First-principles data

With rigid-ion Morse (force field), we obtain for Zn4SiGeO8 (space group F-43m) a compression modulus of 188 GPa.
Calculations on intermetallic RhAg2Zn4 (space group I4/mmm) with PET-OMat-S (machine-learned potential) yield a compression modulus of 99 GPa.
With HSE, we obtain for La2Fe2Al2C (space group C2/m) a compression modulus of 74 GPa.
Calculations on intermetallic Nb8Al (space group Fmmm) with GGA-PBEsol yield a compression modulus of 176 GPa.